DFT results

crystal, system, functional, remark, axial ¹⁸¹Ta hyperfine coupling b (A∥ = a + 2b) [MHz]
m-zirconia, "Mg_Zr-Ta_Zr pair, charge 0, spin 1/2, about C1 symmetry, nucleus: Ta with 7 O at 1.87 to 2.29 Å, part of the defect, 4.26 Å from the atom with the most spin", HSE, transition-metal guests' couplings missed their lab check; this charge is never the stable one; the isotropic part lacks core polarization; in a test radical the isotropic part was over 25% off the all-electron value, -0.11